Simulation summary

Task: estimate the rVV10 result for MnTaSe3 (P21/m).
Answer: atomic volume 21 Å³ per atom

Task: estimate the r2SCAN result for Al2BN2As (P3m1).
Answer: atomic volume 12 Å³ per atom